{"formula": "NbNiSi", "sg": "F-43m", "case": "P = 6 GPa", "xc": "LDA", "lowest optical phonon at the zone centre (negative if imaginary) [cm⁻¹]": 280.4}
{"formula": "PbRuO3Te", "sg": "Amm2", "xc": "SevenNet-l3i5 (machine-learned potential)", "lowest optical phonon at the zone centre (negative if imaginary) [cm⁻¹]": 27.77}
{"formula": "ordered Hg0.8Zn0.2Se0.2Te0.8", "sg": "I-4", "xc": "PBEsol", "lowest optical phonon at the zone centre (negative if imaginary) [cm⁻¹]": 32.37}
{"formula": "Al2AsGaP2", "sg": "Imm2", "case": "+3% shear deformation between [001] and [100]", "xc": "CHGNet 0.3.0+D3(BJ) (machine-learned potential)", "lowest optical phonon at the zone centre (negative if imaginary) [cm⁻¹]": 63.14}